When A15 Mo3Ge (at p = 6 GPa) is calculated with LDA (remark: doubtful), the electronic DOS in a window of about ±0.2 eV centered on the Fermi energy is 0.502 states/eV per atom.
When LuBiC3N6 in R3 (+2% biaxial strain in the (0001) plane) is calculated with HSE06, the perpendicular strain ε_⊥ along the (0001) normal is -1.236 %.
When ordered Mg0.5Cd0.5Se in P-4m2 is calculated with GLLB-SC, the hole conductivity effective mass (directional harmonic mean) is 0.504 m0.
When PtZnPb2O6 in R3 (ordered R3 structure with 47% unlike-atom pairs) is calculated with PBEsol, the volume per atom is 13.8 Å³ per atom.